slab model of the orthorhombic Pca21 HfO₂ (011) surface (free-standing, 8 cation layers), P ∥ c, 4 H₂O(ads) per face, 37 Å² cell by r2SCAN+rVV10 (remark: not checked against measurements) => mean cation–O bond length for 3-coordinate O on the negatively polarized surface 2.06 Å, mean Bader charge on O atoms coordinated to 3 cations on the negatively poled surface -1.27 e, average cation–OH bond length for 1-fold coordinated OH on the negative polar surface 2.06 Å, mean q_Bader of OH bound to 1 cation (P− surface) -0.67 e, average bond length of OH coordinated to 2 cations on the negatively polarized surface 2.15 Å, mean net charge from Bader analysis of OH with 2 cation neighbours on the polarisation's negative face -0.69 e